compound; symmetry; system; functional; remark; result
cubic zinc(II) sulfide; -; Co interstitial; r2SCAN meta-GGA; a lower state may be missing; Co local moment for q = 0 (PAW sphere) 1.09 μ_B
rhombohedral BaTiO3; R3m; interstitial Co; r2SCAN meta-GGA; "a lower state may be missing; this charge state isn't settled"; "Co local moment for q = +4 (PAW sphere) 1.93 μ_B; Co local moment for q = +3 (PAW sphere) 1.57 μ_B; Co local moment for q = +2 (PAW sphere) 0.96 μ_B"
ordered In0.25Al0.75P; P-43m; Co interstitial, an ordered alloy; r2SCAN meta-GGA; a lower state may be missing; Co local moment for q = 0 (PAW sphere) 1.03 μ_B
B-tantalum(V) oxide; C2/c; Co interstitial; r2SCAN meta-GGA; "a lower state may be missing; this charge state isn't settled"; "Co local moment for q = +5 (PAW sphere) 1.09 μ_B; Co local moment for q = +4 (PAW sphere) 0.76 μ_B; Co local moment for q = +2 (PAW sphere) 2.61 μ_B; Co local moment for q = +1 (PAW sphere) 2.00 μ_B"